With unimolecular rate theory on CCSD(T)//PBE0-D3(BJ), we obtain for gaseous Zn(C2H5)2 (10 Pa in 100 Pa of N2) (remark: the same calculation in ωB97M-V missed its lab check on main-group rates; faster routes may be missing) a log10(k$_{tot}$/s⁻¹) for one-step unimolecular decomposition at 100 °C of -14.1, a log10(k$_{tot}$/s⁻¹) for one-step unimolecular decomposition at 200 °C of -8.4, a log10(k$_{tot}$/s⁻¹) for one-step unimolecular decomposition at 300 °C of -4.7, a log10(k$_{tot}$/s⁻¹) for one-step unimolecular decomposition at 400 °C of -2.1 and a temperature giving a total first-order rate constant of 0.01 s⁻¹ for one-step unimolecular decomposition of 400 °C.